Calculated properties

HISS predicts that an N dangling bond (backed by two Si) with added H near the interface of SiO2 on Si3N4 (2.9 Å into the a-Si$_3$N$_4$ from interface 2) (remark: one site in one model; shallow levels aren't counted; a lower structure may be missing) has a stable charge across the gap of amorphous Si3N4 of 0.00 e.